amorphous Si3N4 with 4.3 NH2 and 4.3 NH per nm², reaction N-H* + MoCl5 → N-MoCl4* + HCl at a full inhibitor layer of butylamine (bound by BuNH2 → C4H11N*; 1.7 per nm²), 1.16 nm² cell / optB88-vdW//r2SCAN+rVV10 (remark: not checked against measurements; its edge-sharing tetrahedra may be unusually reactive; one patch of a glass that a learned potential made; the slab has a lower form) / reaction energy with the products still adsorbed, referenced to the separated reactants: -1.96 eV